1. HfZrSe₄, freestanding sheet: GGA-PBEsol EA 5.17 eV